compound  symmetry  functional  result
TiNb4Mo  P-3m1  r²SCAN  states at the Fermi level 1.30 per eV per atom
orthorhombic Mg2Hf4Zr  Cmmm  r²SCAN  permittivity at 633 nm (ε1) -8.4; permittivity at 633 nm (ε2) 19
tetragonal Rh2TiSi  I4/mmm  r²SCAN  formation energy -0.95 eV/atom
wadsleyite-type manganese orthogermanate  -  HSE06  sizes of the largest moments within atomic spheres (Mn) 4.24 μB